DFT results

LAK on r²SCAN geometries predicts that an O atom (bonded to 1 In, 1 Ga and 2 Zn; 2.62 Å from the defect) at an O vacancy holding one H (charge -1; as H on metal; the missing O was bonded to 1 In, 1 Ga and 1 Zn; nearest metals In at 1.7 Å, Zn at 1.8 Å, Ga at 2.3 Å, In at 3.7 Å and In at 4.2 Å) in low-density amorphous InGaZnO$_{4}$ (4.75 g/cm³) (remark: such values missed their lab check; a learned potential made the glass; metals trap two of the electrons, and in HSE06 such forms are almost never as stable as charge +1) has a ¹⁷O quadrupole coupling C_Q (eQV_zz/h) of -1.72 MHz.